DFT results

- amorphous In-Ga-Zn oxide (In:Ga:Zn = 1:3:2), O atom (bonded to 1 Ga and 3 Zn; to 1 Ga and 2 Zn without the defect; 3.37 Å from the defect) at an O vacancy holding one H (charge -1; as H on metal; the missing O was bonded to 1 Ga and 3 Zn; nearest metals Ga at 1.6 Å, Zn at 1.6 Å, Ga at 2.0 Å, Ga at 3.2 Å and Ga at 3.3 Å): HSE06 on r²SCAN geometries (remark: such values missed their lab check; a learned potential made the glass; it may ionize in a larger cell; metals trap two of the electrons, and in HSE06 such forms are almost never as stable as charge +1) ¹⁷O quadrupole coupling constant (C_Q) -4.19 MHz
- bare Cu(111) as against amorphous SiO2 with 4.1 × 10¹⁴ OH/cm², initial uptake of tetraisopropoxohafnium after the inhibitor acetylacetone (enol) (100 Pa; a layer with a one-molecule gap in each cell wherever it stays), P_prec = 10 Pa: transition-state theory on rev-vdW-DF2//r²SCAN+rVV10 (no better than guessing on published processes) (remark: this method missed its lab check on sticking probabilities; first steps on ideal surfaces, not a film's selectivity; one patch of a glass that a learned potential made; the limits are for a further step that takes 1 s or no time; the slab has a lower form; this approach missed its lab check on selectivity; uptake on Cu(111) may be too low) minimum log10 ratio of the uptake rate on Cu(111) to that on SiO2 at 150 °C -2.8, minimum log10 ratio of the uptake rate on Cu(111) to that on SiO2 at 250 °C -3.8, minimum log10 ratio of the uptake rate on Cu(111) to that on SiO2 at 350 °C -4.3, upper estimate of log10 of the uptake rate on Cu(111) relative to SiO2 at 150 °C 0.0, upper estimate of log10 of the uptake rate on Cu(111) relative to SiO2 at 250 °C -0.7, upper estimate of log10 of the uptake rate on Cu(111) relative to SiO2 at 350 °C -1.6